Calculated properties

gaseous IrOBr, name: bromooxoiridium by binary-encounter-Bethe (BEB) theory on Hartree-Fock orbitals with an ωB97M-V threshold (remark: not checked against measurements; Hartree-Fock's electronic state may differ from DFT's) => peak total electron-impact ionization cross section 9.78 Å², electron energy at the peak of the ionization cross section 78 eV
gaseous TaCl5(thf), name: pentachloro(tetrahydrofuran)tantalum by binary-encounter-Bethe (BEB) theory on Hartree-Fock orbitals with an ωB97M-V threshold (remark: not checked against measurements; its ionization threshold is unsure; Hartree-Fock's electronic state may differ from DFT's) => peak total electron-impact ionization cross section 29.1 Å², electron energy at the peak of the ionization cross section 76 eV
gaseous Ni(allyl), name: (allyl)nickel by binary-encounter-Bethe (BEB) theory on Hartree-Fock orbitals with an ωB97M-V threshold (remark: not checked against measurements; its ionization threshold is unsure; Hartree-Fock's electronic state may differ from DFT's) => peak total electron-impact ionization cross section 10.3 Å², electron energy at the peak of the ionization cross section 74 eV
gaseous Al(EtCp)Me, name: (ethylcyclopentadienyl)(methyl)aluminium by binary-encounter-Bethe (BEB) theory on Hartree-Fock orbitals with an ωB97M-V threshold (remark: not checked against measurements) => peak total electron-impact ionization cross section 22.4 Å², electron energy at the peak of the ionization cross section 69 eV
gaseous MoF2Cl4, name: tetrachlorodifluoromolybdenum by binary-encounter-Bethe (BEB) theory on Hartree-Fock orbitals with an ωB97M-V threshold (remark: not checked against measurements; Hartree-Fock's electronic state may differ from DFT's) => peak total electron-impact ionization cross section 16.4 Å², electron energy at the peak of the ionization cross section 83 eV
gaseous TaPhF4, name: tetrafluoro(phenyl)tantalum by binary-encounter-Bethe (BEB) theory on Hartree-Fock orbitals with an ωB97M-V threshold (remark: not checked against measurements; Hartree-Fock's electronic state may differ from DFT's) => peak total electron-impact ionization cross section 18.1 Å², electron energy at the peak of the ionization cross section 92 eV
gaseous SiF4(py), name: tetrafluoro(pyridine)silicon by binary-encounter-Bethe (BEB) theory on Hartree-Fock orbitals with an ωB97M-V threshold (remark: not checked against measurements) => peak total electron-impact ionization cross section 16.1 Å², electron energy at the peak of the ionization cross section 98 eV
gaseous IrMe(CO)4, name: tetracarbonyl(methyl)iridium by binary-encounter-Bethe (BEB) theory on Hartree-Fock orbitals with an ωB97M-V threshold (remark: not checked against measurements; Hartree-Fock's electronic state may differ from DFT's) => peak total electron-impact ionization cross section 18.3 Å², electron energy at the peak of the ionization cross section 88 eV
gaseous MoO2Cl2(OH2), name: aquadichlorodioxomolybdenum by binary-encounter-Bethe (BEB) theory on Hartree-Fock orbitals with an ωB97M-V threshold (remark: not checked against measurements; Hartree-Fock's electronic state may differ from DFT's) => peak total electron-impact ionization cross section 13.8 Å², electron energy at the peak of the ionization cross section 86 eV
gaseous SiMe2(SH), name: dimethyl(sulfanyl)silicon by binary-encounter-Bethe (BEB) theory on Hartree-Fock orbitals with an ωB97M-V threshold (remark: not checked against measurements) => peak total electron-impact ionization cross section 13.3 Å², electron energy at the peak of the ionization cross section 65 eV
gaseous S(OH), name: hydroxosulfur by binary-encounter-Bethe (BEB) theory on Hartree-Fock orbitals with an ωB97M-V threshold (remark: not checked against measurements) => peak total electron-impact ionization cross section 5.11 Å², electron energy at the peak of the ionization cross section 76 eV
gaseous Al(NMe2)2, name: bis(dimethylamido)aluminium by binary-encounter-Bethe (BEB) theory on Hartree-Fock orbitals with an ωB97M-V threshold (remark: not checked against measurements) => peak total electron-impact ionization cross section 18.7 Å², electron energy at the peak of the ionization cross section 72 eV